Computed values

Compound & Space group & Case & Method & Ionisation energy [eV] \\
\hline
GeSiO$_{4}$ & P2$_{1}$/c, No. 14 & (001)-oriented surface, 7.0 Å film & DFT-LDA & 7.4 \\